Calculated properties

[HSE06 ΔSCF on r2SCAN geometries] amorphous indium-gallium oxide (3:1 In:Ga), metal atom (of those within 4 Å) whose 1s level changes most at interstitial H (charge +1) (remark: not checked against measurements; a learned potential made the glass; some sites include a lasting rearrangement of the glass): scatter (1σ) of the core-level In 3d binding-energy shift (over 25 sites where that is In) = 0.32 eV